DFT results

Crystal	System	Theory	Separation between phosphorus and its 4th closest neighboring oxygen atom [Å]	Bond-stretching force constant k between P and its 4th closest O atom [eV/Å²]
monoclinic HfO2	P_i defect, charge state +3	DFT (r2SCAN)	2.51	-0.7